DFT results

Q: What does r²SCAN-D4/SMD//B3LYP-D4 with no outer waters and a literature proton hydration energy give for the aqueous-phase conversion of [Fe(C2H5O7P2)(H2O)4]⁻ to [Fe(C2H4O7P2)(H2O)4]²⁻ with release of H⁺ (ligand, in any protonation state: 1-hydroxyethane-1,1-diphosphonate) (remark: the same calculation in ωB97M-V/SMD missed its lab check; the method's mean absolute error on like measurements is 4.0 log units)?
A: The pKa at 25 °C is 10.2.

Task: estimate the ωB97M-V/SMD//B3LYP-D4 with no outer waters and a literature proton hydration energy result for the aqueous equilibrium [Hf(C2H3O2)(OH)(H2O)4]²⁺ + H2O ⇌ [Hf(C2H3O2)(OH)2(H2O)4]⁺ + H⁺ (ligand, in any protonation state: acetate) (remark: this method missed its lab check; the method's mean absolute error on like measurements is 4.1 log units).
Answer: pKa at 25 °C 0.3 and standard Gibbs energy of reaction at 25 °C 1.5 kJ/mol

Q: What does ωB97M-V/SMD//B3LYP-D4 with 12 explicit outer waters give for the acid dissociation [Sr(C2HO4)(H2O)6]⁺ ⇌ [Sr(C2O4)(H2O)6] + H⁺ in water (ligand, in any protonation state: oxalate) (remark: this method missed its lab check; the method's mean absolute error on like measurements is 1.6 log units)?
A: The pKa at 25 °C is 3.0 and the standard Gibbs energy of reaction at 25 °C is 17.1 kJ/mol.

Q: What does LC-ωPBE-D3(BJ)/SMD//B3LYP-D4 with no outer waters and a literature proton hydration energy give for the acid dissociation [Au(CH2N5)(H2O)] ⇌ [Au(CH2N5)(OH)]⁻ + H⁺ in water (ligand, in any protonation state: 5-aminotetrazolate) (remark: the same calculation in ωB97M-V/SMD missed its lab check; the method's mean absolute error on like measurements is 4.1 log units)?
A: The pKa at 25 °C is 6.5.

Task: estimate the ωB97M-V/C-PCM//B3LYP-D4 with no outer waters and a literature proton hydration energy result for the aqueous equilibrium [Zn(C10H13N2O8)]⁻ ⇌ [Zn(C10H12N2O8)]²⁻ + H⁺ (ligand, in any protonation state: ethylenediaminetetraacetate) (remark: the same calculation in ωB97M-V/SMD missed its lab check).
Answer: pKa at 25 °C 2.6

Task: estimate the LC-ωPBE-D3(BJ)/SMD//B3LYP-D4 with no outer waters and a literature proton hydration energy result for the acid dissociation [Fe(NO3)(H2O)5]⁺ ⇌ [Fe(NO3)(OH)(H2O)4] + H⁺ in water (ligand, in any protonation state: nitrate) (remark: the same calculation in ωB97M-V/SMD missed its lab check; the method's mean absolute error on like measurements is 4.1 log units).
Answer: pKa at 25 °C 10.4

Q: What does PBE0-D3(BJ)/SMD//B3LYP-D4 with 12 explicit outer waters give for the loss of H⁺ from [TiF(H2O)5]²⁺ to form [TiF(OH)(H2O)4]⁺ in aqueous solution (remark: the same calculation in ωB97M-V/SMD missed its lab check; the method's mean absolute error on like measurements is 2.2 log units)?
A: The pKa at 25 °C is 2.5.

Task: estimate the r²SCAN-D4/SMD//B3LYP-D4 with no outer waters and a literature proton hydration energy result for the aqueous equilibrium [Pt(C3H2O4)(H2O)2] ⇌ [Pt(C3H2O4)(OH)(H2O)]⁻ + H⁺ (ligand, in any protonation state: malonate) (remark: the same calculation in ωB97M-V/SMD missed its lab check; the method's mean absolute error on like measurements is 4.0 log units; a structure keeps a stray imaginary mode).
Answer: pKa at 25 °C 4.0

Task: estimate the LC-ωPBE-D3(BJ)/SMD//B3LYP-D4 with no outer waters and a literature proton hydration energy result for the acid dissociation [Hf(C2H3O2)2(OH)2(H2O)2] ⇌ [Hf(C2H3O2)2(OH)3(H2O)]⁻ + H⁺ in water (ligand, in any protonation state: acetate) (remark: the same calculation in ωB97M-V/SMD missed its lab check; the method's mean absolute error on like measurements is 4.1 log units).
Answer: pKa at 25 °C 7.7

Q: What does PBE0-D3(BJ)/SMD//B3LYP-D4 with no outer waters and a literature proton hydration energy give for the aqueous equilibrium [Ca(C6H5O7)(H2O)5]⁻ ⇌ [Ca(C6H5O7)(OH)(H2O)3]²⁻ + H2O + H⁺ (ligand, in any protonation state: citrate) (remark: the same calculation in ωB97M-V/SMD missed its lab check; the method's mean absolute error on like measurements is 4.1 log units)?
A: The pKa at 25 °C is 16.8.

Q: What does r²SCAN-D4/SMD//B3LYP-D4 with no outer waters and a literature proton hydration energy give for the aqueous equilibrium [Bi(C4H4O6)(H2O)5]⁺ ⇌ [Bi(C4H3O6)(H2O)3] + 2 H2O + H⁺ (ligand, in any protonation state: L-tartrate) (remark: the same calculation in ωB97M-V/SMD missed its lab check; the method's mean absolute error on like measurements is 4.0 log units)?
A: The pKa at 25 °C is -0.3.

Q: What does LC-ωPBE-D3(BJ)/SMD//B3LYP-D4 with no outer waters and a literature proton hydration energy give for the aqueous equilibrium [ScCl2(H2O)5]⁺ ⇌ [ScCl2(OH)(H2O)3] + H2O + H⁺ (remark: the same calculation in ωB97M-V/SMD missed its lab check; the method's mean absolute error on like measurements is 4.1 log units)?
A: The pKa at 25 °C is 0.6.